Formula  Space group  System  Theory  Remark  Result  experimental value
(110)-oriented FeCoB surface  Fmmm, #69  3.6 Å film  PBEsol  -  surface energy 2.98 J m⁻²  -
Ge4Si  Imma, #74  neutral Si-on-Ge antisite defect (Si(Ge)) (site 4 of 4), 30-atom cell  GFN1-xTB (tight binding)  -  calculated electronic gap between occupied and empty levels 0.115 eV  -
(11-20)-oriented CaTlScN2 surface  R3m, #160  6.8 Å film  PBE  -  calculated band gap Eg 1.35 eV  -
Pt3Zn3Al2  Pm  Si substituting for Al (12-fold site), 1 in 8  PBEsol  -  D(E) averaged from about 0.4 eV below to about 0.4 eV above EF 0.286 states/eV per atom  -
vacancy-ordered double perovskite rubidium hexachloropalladate  -  K on the Rb site, substitution level 1/8  HSE06@PBE  -  calculated max. energy gap near EF 2.454 eV; calculated electronic gap between occupied and empty levels 2.454 eV  -
In2Ga2P3As  Pm, #6  -  HSEsol  -  calculated band gap Eg 1.38 eV  -
Al6As3PSb2  C2, #5  -  PBE0  -  calculated band gap Eg 2.36 eV  -
(110)-oriented MnPd2Li surface  Fm-3m, #225  8.5 Å film  PBEsol  -  spin polarization near the Fermi level -19.03 %; maximum local spin moment 3.982 μ_B  -
RuFe2Ni  P4/mmm  (110) surface, 4.2 Å film  PBEsol  doubtful: the cells may differ in a second way, such as a distortion that only some of them made, so their differences needn't come from the stated change  work function φ 4.87 eV  -
Ge3Si3N8  R3, #146  C replacing N (C(N)) (next to 1 Ge and 2 Si), 12.5% C  PBE  -  total spin moment per cell 1 μ_B; maximum local spin moment 0.747 μ_B  -
KNa2SbS4  I-42m, #121  -  PBEsol  -  length of lattice vector a 7.116 Å; c 7.681 Å; density ρ 2.861 g/cc; average nearest-neighbor distance 2.597 Å; smallest interatomic separation 2.359 Å  -
TaWS4  Cm, #8  atomically thin sheet, 2 layers  rev-vdW-DF2  -  D(E) averaged from about 0.2 eV below to about 0.2 eV above EF 0.421 states/eV per atom  -
beta-NaFeO2-type LiInSe2  -  neutral In vacancy defect (Vac(In)), 32-atom cell, from the pure elements  r2SCAN  doubtful: it includes the strain energy of another functional's geometry  defect formation energy 4.67 eV  -
Si3GeS4Se4  P1, #1  -  PBEsol  doubtful  hole effective mass mh* harmonically averaged over directions 0.516 mₑ  -
Mg2SnSiP4  I-4, #82  -  PBE  -  ΔHf -0.38 eV atom⁻¹  -
PbBi2Se4  R-3m, #166  -  HSE06  -  calculated minimum direct band gap 0.794 eV  band gap = 0.32 eV
(110)-oriented CoTi surface  Pm-3m, #221  4.2 Å film  PBEsol  doubtful  work function φ 4.11 eV  -
(001)-oriented scheelite-type ZrSiO4 surface  -  13.3 Å film  PBE  -  average nearest-neighbor distance 1.744 Å; z_max − z_min of the slab's atomic positions 12.35 Å; smallest interatomic separation 1.666 Å  -
InAl3Ga2N6  Cm, #8  Zn replacing In (Zn(In)), 1 in 4  PBEsol  -  length of lattice vector a 16.65 Å; cell parameter along the b axis 3.163 Å; c 5.185 Å; average distance from the dopant site to its 4 nearest neighbors 2.009 Å; per-atom volume change ΔV/V0 -1.259 %  -
Cd4HgTeSe4  Cm, #8  -  r2SCAN  -  average distance d_avg from Te to the 4 nearest atoms 2.814 Å; average distance d_avg from Se to the 4 nearest atoms 2.672 Å  -
(010)-oriented HfZrO4 surface  P2_1/m, #11  3.6 Å film  PBE  -  EA 2.56 eV  -
Ge2Si7C3  Cm, #8  Bi replacing Ge (Bi(Ge)) (4-fold site), 1 in 6  PET-OMAD-S+D3(BJ) (machine-learned potential)  -  substitution energy E_sub 1.89 eV  -
(110)-oriented LiAlF4 surface  P-43m, #215  11.7 Å film  SevenNet-0 (machine-learned potential)  -  surface energy 0.26 J m⁻²  -
Li2ZnSi3  Cm, #8  Al replacing Si (Al(Si)) (next to 6 Li, 1 Si and 3 Zn), 1 in 12  PBE  -  D(E) averaged from about 0.4 eV below to about 0.4 eV above EF 0.197 states/eV per atom  -